DFT results

| Compound | Space group | System | Functional | Change in the relaxation volume on pairing [Å³] | Largest displacement of a host atom [Å] | Bader charge of Ti [e] | Shortest Ti-Mo distance [Å] | Displacement of Ti off the lattice site [Å] | Bader charge of F [e] |
|---|---|---|---|---|---|---|---|---|---|
| molybdenum (Mo) | No. 229 | defect pair of titanium and off-center fluorine, each replacing one molybdenum atom,, 108-site cell, d_pair = 3.79 Å, site-to-site distance 4.46 Å, 2 host neighbors in common, CN(F–Mo) = 5 | r2SCAN | -0.1 | 0.08 | 1.21 | 2.74 | 0.01 | -0.79 |